Computed values

Ga3Ta2 (P-1)
functional: DFT-PBEsol
remark: doubtful: it relaxed to a cell whose proportions differ from the given one's by over 8%
heat of formation: -0.19 eV per atom

Pd5AuSb (P4/mmm)
functional: WC
remark: doubtful: it includes the strain energy of another functional's geometry
heat of formation: -0.22 eV per atom

Ga5CoLa (P4/mmm)
functional: PET-OMat-S (machine-learned potential)
heat of formation: -0.43 eV per atom

Mg2HgS3 (P3m1)
functional: DFT-PBEsol
heat of formation: -1.00 eV per atom

Sn2In4FeSc2 (I4/mmm)
functional: DFT-PBEsol
heat of formation: -0.27 eV per atom

InIr3B (R-3m)
functional: MACE-MPA-0 (machine-learned potential)
heat of formation: -0.15 eV per atom

Ni4Ru5Cu (P4/mmm)
functional: DFT-PBEsol
heat of formation: 0.21 eV per atom

BiAgCa (P63/mmc)
functional: DFT (r2SCAN)
heat of formation: -0.61 eV per atom

As2SeS2O2 (C2/c)
functional: rev-vdW-DF2
heat of formation: -0.41 eV per atom

Ga2CuMg6 (P-62m)
functional: SevenNet-l3i5 (machine-learned potential)
heat of formation: -0.12 eV per atom

Nb2MoS8 (C2/m)
functional: WC
remark: doubtful: it includes the strain energy of another functional's geometry
heat of formation: -0.48 eV per atom

lead barysilite (Pb3Si2O7)
functional: DFT-PBEsol
heat of formation: -2.04 eV per atom

GaAlLa2O6 (R-3)
functional: RPA@r²SCAN
heat of formation: -3.30 eV per atom

AuIr2Zr (P4/mmm)
functional: RPA@r²SCAN
heat of formation: -0.60 eV per atom

Pd3Au4FeMn (P-1), ordering with P-1 symmetry, 67% of pairs unlike
functional: hybrid DFT (HSE06)
remark: doubtful: it includes the strain energy of another functional's geometry
heat of formation: -0.32 eV per atom

CuCo2 (I4/mcm)
functional: hybrid DFT (HSE06)
remark: doubtful: it includes the strain energy of another functional's geometry
heat of formation: 0.37 eV per atom

Sn2Mg2P3As (C2)
functional: PBEsol+D3
remark: doubtful: it includes the strain energy of another functional's geometry
heat of formation: -0.31 eV per atom

Pb4HgSeTe4 (I4/mmm)
functional: vdW-DF-cx
remark: doubtful: it includes the strain energy of another functional's geometry
heat of formation: -0.28 eV per atom

Sn3CdSe2Te2 (R3m)
functional: DFT-PBEsol
heat of formation: -0.36 eV per atom

ZnRu2Mo (Fm-3m)
functional: RPA@r²SCAN
heat of formation: -0.09 eV per atom

lithium peroxide (P63/mmc), starting from the wurtzite structure
functional: DFT (r2SCAN)
heat of formation: -0.98 eV per atom
lab value: Li2O2 (hexagonal, P63/mmc): formation enthalpy = -636 kJ/mol

Mn4GaC2As (P-6m2)
functional: MACE-MPA-0 (machine-learned potential)
heat of formation: -0.13 eV per atom

PtIrBaO6 (P312)
functional: DFT (LDA)
remark: doubtful: it includes the strain energy of another functional's geometry
heat of formation: -1.45 eV per atom

Cu2AuLa (Amm2)
functional: BLYP
heat of formation: -0.44 eV per atom